DFT results

Crystal & Space group & Case & Method & Remark & Calculated E_gap [eV] & experimental value \\
\hline
Pd₂Te₃ & R3̄c & - & DFT-PBEsol & - & 0.00 & - \\
HfGeBr₄Cl₂ & P1 & - & DFT-HSE06 & - & 3.93 & - \\
RbCa₂Y₃In₂Te₈ & C2/m & - & DFT-r2SCAN & - & 0.77 & - \\
Ga₂Se₃ & P3₁ & - & DD-r2SCANH with spin-orbit coupling & - & 2.23 & Ga2Se3 (phase not stated): band gap 1.9 eV \\
ZnGa₂O₄ & P4₁22 & - & DFT-HSE06 & - & 3.68 & - \\
CdZnIn₄Sn₂As₈ & P4̄2m & - & DFT-HSE06 & - & 0.28 & - \\
CrBe₇ & Fm3̄m & - & DFT-r2SCAN & - & 0.00 & - \\
Sr₂AgSc₂Ge₂VO₁₂ & I4₁/acd & - & TASK & - & 2.83 & - \\
CsSrLa₃Te₁₀ & I4mm & spin-restricted & rev-vdW-DF2 & - & 0.00 & - \\
AgTaO₃ & R3̄c & - & HSEsol & - & 3.31 & - \\
Ag₂CdSnSe₄ & P2/m & - & DFT-HSE06 & - & 0.00 & - \\
AlSbTe & Pnma & - & DFT-HSE06 & - & 1.56 & - \\
CaY₄Ga₃ & I4/mcm & - & DFT-r2SCAN & - & 0.00 & - \\
Cs₃Fe₂AuAl₂H₁₂ & P1̄ & - & DFT-HSE06 & - & 3.13 & - \\
PrFeN₂ & Cmcm & - & DFT-HSE06 & 4f levels left out & 0.85 & - \\
Sr3Pt3As2 & R-3m & - & DFT-HSE06 & - & 0.00 & - \\
Tl₂PtSe₂ & Pbam & - & DFT-HSE06 & - & 0.31 & - \\
Al3SiP2ON7 & Pm & - & DD-r2SCANH & - & 5.07 & - \\
CaO₂ & Immm & - & DFT-HSE06 & - & 4.10 & - \\
Sc₃ZrS₄ & Pm3̄m & - & DFT-r2SCAN & - & 0.00 & - \\
Cs₄Al₂O₄(O₂) & C2/m & - & r2SCAN0 & - & 4.25 & - \\
RhIrSe3 & P21/c & - & r2SCAN+rVV10 & - & 0.13 & - \\
Zn2AlTaN4 & Pc & - & DFT-HSE06 & - & 4.09 & - \\
CsHgP & Cmcm & - & DFT-HSE06 & - & 1.03 & - \\